DFT results

We ran r²SCAN+rVV10 on the reaction Ge-H* + HfCl4 → Ge-HfCl3* + HCl (ligand exchange on a hydrogen-ended surface) on Ge(100)-(2×1) with H-Ge-Ge-H surface dimers (1.28 nm² supercell) and found that its ZPE correction to the activation barrier, relative to the adsorbed state is -0.07 eV, its ZPE correction to the apparent activation barrier, measured from the separated reactants is -0.06 eV, its zero-point energy correction to the adsorption energy before reaction is 0.01 eV and its zero-point vibrational energy (ZPVE) correction to the reaction energy between separated reactants and separated products is -0.03 eV.
We ran r²SCAN+rVV10 on the etch step (*O)2SiF2 + FNO(g) → (*O)SiF3 + *ONO (FNO breaking the Si-O back bond; once the site has reacted with 1 HF) on α-cristobalite SiO2(101) with 4.9 F per nm² (1.63 nm² cell) and found that its zero-point energy correction to the barrier relative to the adsorbed reactant is 0.02 eV, its change in zero-point energy from the separated reactants to the transition state is 0.05 eV, its ZPE correction to the reactant adsorption energy is 0.02 eV and its zero-point term in the energy of reaction, referenced to the separated reactants is 0.04 eV.